WSe2, neutral vacancy on the W sublattice in a sheet, 36-atom cell | hybrid DFT (HSE06) (remark: doubtful: a hybrid seldom loses a moment, so this one has probably kept a false state from its start) | calculated widest gap near the Fermi level: 1.007 eV | calculated gap between filled and empty levels: 0.612 eV | net spin moment of the cell: 0.000 μB | largest spin moment on one atom: 0.000 μB
calcite-type InBO3, substitutional Si impurity at the B site, 25% Si | DFT (r2SCAN) | lattice constant a: 4.960 Å | lattice constant c: 15.84 Å | mean distance from the doped site to its 3 nearest neighbours: 1.585 Å | change in volume per atom: 6.806 %
NbWMo2 (Cmm2), (010) face, 6.8 Å film | DFT-PBE | work function: 4.69 eV
CsScBr2Cl (P4/mmm) | SCAN | density of states within about 0.4 eV of the Fermi level: 0.567 states/eV per atom
AlSb, (110) face, 8.8 Å film | DFT (r2SCAN) | electron affinity: 4.04 eV [measured: electron affinity = 3.65 eV (single crystal, (110) face, photoelectric threshold minus gap)]
Si3Ge3N8 (Pm) | DFT-PBE (remark: doubtful: it includes the strain energy of another functional's geometry) | energy of mixing from Si3N4 and Ge3N4 in the P63/m structure: 15.18 meV/atom
Cu, neutral vacancy, 27-atom cell, from the pure elements | MEAM (force field) | defect formation energy: 1.13 eV [measured: Cu (fcc, Fm-3m): vacancy formation energy = 1.31 eV (positron annihilation)]
Si3GeSn2 (Imm2), (100) face, 6.2 Å film, hydrogen-capped | HSE06@PBE | electron affinity: 3.28 eV
CuAl2-type FeGe2, (101) face, 7.5 Å film | DFT-PBE (remark: not the ground state) | work function: 4.23 eV
C15b Laves phase MgCu4Sn, substitutional In impurity at the Mg site, 1 in 4 | PBEsol+SOC | density of states within about 0.4 eV of the Fermi level: 0.184 states/eV per atom
LiNaAg2O2 (C2/c) | PBE0 | calculated widest gap near the Fermi level: 2.874 eV | calculated gap between filled and empty levels: 2.874 eV
tetragonal SiS2 (I-42d), (110) surface, 10.0 Å film | PBE+D3(BJ) | electron affinity: 4.30 eV